Computed values

formula & symmetry & method & result \\
\hline
hexagonal Na$_{2}$FeAlMo$_{2}$O$_{10}$ & P$\bar{6}$m2 & DFT (r2SCAN) & theoretical density 3.81 g/cm3; energy above the lowest-energy combination of other phases 82 meV atom⁻¹; cohesive energy per atom 5.34 eV atom⁻¹ \\
orthorhombic In$_{2}$W$_{2}$O$_{5}$ & Immm & DFT (r2SCAN) & theoretical density 8.68 g/cm3; energy above the lowest-energy combination of other phases 113 meV atom⁻¹; cohesive energy per atom 5.52 eV atom⁻¹; total DOS at the Fermi energy 0.25 per eV per atom \\
hexagonal PdCuC & P6$_{3}$/mmc & DFT (r2SCAN) & theoretical density 8.08 g/cm3; energy above the lowest-energy combination of other phases 260 meV atom⁻¹; cohesive energy per atom 5.03 eV atom⁻¹; total DOS at the Fermi energy 0.28 per eV per atom \\
monoclinic AlHfBO$_{5}$ & C2/m & DFT (r2SCAN) & theoretical density 6.39 g/cm3; energy above the lowest-energy combination of other phases 63 meV atom⁻¹; cohesive energy per atom 7.01 eV atom⁻¹ \\